Compound, Space group, Functional, Remark, Formation energy per atom [eV/atom]
Mg6 S1 Se5, #157, SevenNet-0 (machine-learned potential), -, -1.28
GdNbO4 (gadolinium orthoniobate), #141, BEEF-vdW, doubtful: it includes the strain energy of another functional's geometry, -3.16